## Hf2NbBi in P4/mmm, #123
AM05 results
heat of formation: -0.12 eV atom⁻¹

## BaLaZn2Ga2 in P-3m1, #164
HSE06 results
average volume per atom: 26.1 A^3/atom